Within DFT (PBEsol), tetragonal ordered W$_{0.5}$Mo$_{0.5}$O$_3$ (space group P4cc) (-2.4% biaxial strain in the (001) plane) is found to have a mean in-plane stress σ$_∥$ (positive = tensile) of -4.457 GPa.
Within PBE+D3(BJ), trigonal ordered Hf$_{0.5}$Zr$_{0.5}$SSe (space group P$\bar{3}$m1) (-2% biaxial strain in the (0001) plane) is found to have a cell parameter a of 3.594 angstrom, a cell length c of 11.93 angstrom, a calculated density of 6.122 g cm⁻³, an average distance from each atom to its closest neighbor of 2.598 angstrom, a minimum first-shell coordination distance d$_{min}$ of S of 2.536 angstrom and a longest S–neighbour distance in the first coordination sphere of 2.536 angstrom.